Crystal  Symmetry  Method  Result
silver metatitanate  C2/c, no. 15  the study of doping limits (r2SCAN, against HSE06's band edges)  n-type doping limit below the CBM 1.09 eV; E_pin(p-type) − E_VBM 0.92 eV; lower of the n-type and p-type doping limits 0.92 eV
Ag2ZnSnSe2S2  P1  the study of doping limits (r2SCAN+rVV10, against HSE06's band edges)  n-type doping limit below the CBM 0.229 eV; E_pin(p-type) − E_VBM 0.13 eV
Cu2GaInTe4  I-4, no. 82  the study of doping limits (r2SCAN, against HSE06's band edges)  n-type doping limit below the CBM 0.43 eV; E_pin(p-type) − E_VBM -0.30 eV
strontium hexafluorozirconate  Cmme, no. 67  the study of doping limits (r2SCAN, against HSE06's band edges)  n-type doping limit below the CBM 0.86 eV
CaSiSr  Pnma, no. 62  the study of doping limits (r2SCAN, against HSE06's band edges)  n-type doping limit below the CBM -0.73 eV; E_pin(p-type) − E_VBM -0.23 eV; lower of the n-type and p-type doping limits -0.73 eV
P2S6Sr2  P2_1/c, no. 14  the study of doping limits (r2SCAN, against HSE06's band edges)  n-type doping limit below the CBM 1.25 eV
LiAlTe2  Pna21  the study of doping limits (r2SCAN, against HSE06's band edges)  n-type doping limit below the CBM 0.85 eV; E_pin(p-type) − E_VBM 0.35 eV; larger of the doping-limit offsets EC − E_lim(n) and E_lim(p) − EV 0.85 eV
NaAlTe2  I4/mcm  the study of doping limits (r2SCAN, against HSE06's band edges)  n-type doping limit below the CBM 0.84 eV; E_pin(p-type) − E_VBM -0.14 eV; lower of the n-type and p-type doping limits -0.14 eV
Ag2VO2(AsO4)  P-1  the study of doping limits (r2SCAN, against HSE06's band edges)  n-type doping limit below the CBM 0.87 eV; E_pin(p-type) − E_VBM 1.17 eV
K2C2  I41/acd  the study of doping limits (r2SCAN, against HSE06's band edges)  n-type doping limit below the CBM 0.13 eV
MgHgSe2  Pmn21  the study of doping limits (r2SCAN+rVV10, against HSE06's band edges)  n-type doping limit below the CBM -0.33 eV
BeTe4Zn3  P-43m, no. 215  the study of doping limits (r2SCAN+rVV10, against HSE06's band edges)  n-type doping limit below the CBM 1.056 eV; E_pin(p-type) − E_VBM -0.69 eV
potassium sulfocyanate  Pbcm, no. 57  the study of doping limits (r2SCAN, against HSE06's band edges)  n-type doping limit below the CBM 1.80 eV; E_pin(p-type) − E_VBM 1.54 eV
Cd2CuGaTe4  I-42m, no. 121  the study of doping limits (r2SCAN, against HSE06's band edges)  n-type doping limit below the CBM 0.366 eV; E_pin(p-type) − E_VBM 0.23 eV
HgMg2Te3  Cc, no. 9  the study of doping limits (r2SCAN, against HSE06's band edges)  n-type doping limit below the CBM 0.18 eV; E_pin(p-type) − E_VBM 0.22 eV
CuKTe3Zr  P2_1/m, no. 11  the study of doping limits (r2SCAN+rVV10, against HSE06's band edges)  n-type doping limit below the CBM -0.39 eV; E_pin(p-type) − E_VBM -0.56 eV
Cd4O5Zn  R3m, no. 160  the study of doping limits (r2SCAN+rVV10, against HSE06's band edges)  n-type doping limit below the CBM -2.18 eV; E_pin(p-type) − E_VBM 0.68 eV
Bi2Sn2Te5  P-3m1  the study of doping limits (r2SCAN+rVV10, against HSE06's band edges)  n-type doping limit below the CBM 0.40 eV; E_pin(p-type) − E_VBM -0.07 eV
ErBi2O4Cl  P4/mmm  the study of doping limits (r2SCAN, against HSE06's band edges)  n-type doping limit below the CBM -0.72 eV; E_pin(p-type) − E_VBM 0.92 eV
KLaSe2  R-3m, no. 166  the study of doping limits (r2SCAN, against HSE06's band edges)  n-type doping limit below the CBM -0.34 eV; E_pin(p-type) − E_VBM 0.51 eV
CSeY2  R-3m, no. 166  the study of doping limits (r2SCAN+rVV10, against HSE06's band edges)  n-type doping limit below the CBM -1.57 eV; E_pin(p-type) − E_VBM 0.28 eV; larger of the doping-limit offsets EC − E_lim(n) and E_lim(p) − EV 0.28 eV
Ca2ZnP2  Cmc21  the study of doping limits (r2SCAN, against HSE06's band edges)  n-type doping limit below the CBM 0.12 eV; E_pin(p-type) − E_VBM -0.12 eV; lower of the n-type and p-type doping limits -0.12 eV
Na2Ge3P3  C2/m  the study of doping limits (r2SCAN, against HSE06's band edges)  n-type doping limit below the CBM 0.36 eV; E_pin(p-type) − E_VBM 0.11 eV; larger of the doping-limit offsets EC − E_lim(n) and E_lim(p) − EV 0.36 eV
Cs2Te4Zn3  Ibam, no. 72  the study of doping limits (r2SCAN, against HSE06's band edges)  n-type doping limit below the CBM 0.58 eV; E_pin(p-type) − E_VBM 0.26 eV